Calculated properties

Compound  Case  Theory  Remark  Zr 3d5/2 core ionization energy (relative to the vacuum level of the surface with no adsorbate, calibrated using one experimental peak) [eV]
hydroxylated m-ZrO2(001) at a bridging OH coverage of 7.5 nm⁻²  surface Zr atom (bonded to 6 O, and to O of the adsorbate; 1.0 Å below the adsorbate-free surface's top heavy atom) beside the adsorbed product of the step O-H* + AlMe2(OiPr) → O-AlMe(OiPr)* + CH4, coverage 0.93 per nm²  PBEsol ΔSCF on r2SCAN+rVV10 geometries  its lab check passed, but had no case like this; its calibration, in a metal, may not carry over; the product may have lower forms; less sure for a transition metal in a compound  186.17
a-SiO2 functionalized with OH at 4.1 groups/nm²  Zr atom (in C5H5Zr; bonded to 5 C, and to 3 O of the surface) of the adsorbed product of the step O-H* + (O)2Zr(C5H5)(NMe2)* → (O)3Zr(C5H5)* + HNMe2 (earlier: ZrCp(NMe2)3 binds at O-H and loses NMe2 as HNMe2, then the grafted group loses NMe2 as HNMe2 to another O-H), coverage 0.69 per nm²  r2SCAN ΔSCF on r2SCAN+rVV10 geometries  its lab check passed, but had no case like this; one small patch, and a learned potential made the glass; the surface is metastable, as it has a lower form; its calibration, in a metal, may not carry over; the product may have lower forms; less sure for a transition metal in a compound  187.89